Simulation summary

With DD-PBE0 on HSE06 geometries, we obtain for the O_{i}–C_{i} pair in 4H-carborundum (4H polytype, charge -1, spin 1/2, about Cs symmetry, nucleus: C with 1 C at 1.41 Å and 2 Si at 1.76 to 1.82 Å, part of the defect and with the most spin) an isotropic ¹³C hyperfine coupling a of 36.3 MHz, an axial ¹³C hyperfine coupling b (A∥ = a + 2b) of 52.3 MHz and a net spin on the atom (in its Voronoi cell) of 0.555 electrons.